1. GeTi2 (space group I4/mmm, #139), (001) surface, thickness t = 7.1 Å: r2SCAN+SOC average DOS within approximately ±0.2 eV of the Fermi level 1.349 states/eV per atom
2. Ir3Ge (space group I4/mcm), neutral Ge vacancy, 32-atom cell, Ir-rich: HSE06 (remark: doubtful: it includes the strain energy of another functional's geometry) formation enthalpy 3.08 eV
3. Sr5Ge2Sb (space group Fmmm): HSE06 average DOS within approximately ±0.4 eV of the Fermi level 0.252 states/eV per atom
4. As3Ga2In (space group P31m, #157), Se-on-As substitution (next to 4 Ga), site fraction 1/18: r²SCAN unit-cell edge length a 7.157 Å, lattice parameter c 6.743 Å, average nearest-neighbor distance at the 4-coordinate dopant site 2.614 Å, relative variation of the volume per atom 1.438 %
5. MnRu3V2 (space group P4/mmm, #123), (110) surface, thickness t = 8.5 Å: r²SCAN (remark: not the ground state; doubtful) average DOS within approximately ±0.2 eV of the Fermi level 0.805 states/eV per atom, spin polarisation of the electronic states near the Fermi level 6.35 %, maximum site-projected spin moment 4.172 Bohr magnetons
6. CaO8Sr2V2 (space group Cm, #8): PBEsol formation energy per atom -2.87 eV/atom
7. BeSb2Si (space group I-42d, #122), Ga-on-Si substitution, site fraction 1/8: r²SCAN unit-cell edge length a 5.811 Å, lattice parameter c 11.72 Å, average nearest-neighbor distance at the 4-coordinate dopant site 2.629 Å, relative variation of the volume per atom 0.159 %
8. scheelite-type CaMoO4 (space group I41/a), Lu substituting for Mo, 25% Lu: r²SCAN net spin magnetisation per cell 3 Bohr magnetons, maximum site-projected spin moment 0.704 Bohr magnetons